Calculated properties

PW91 predicts that NbTi3Si2Ge2 [Pmmm] has a computed energy band gap of 0.00 eV.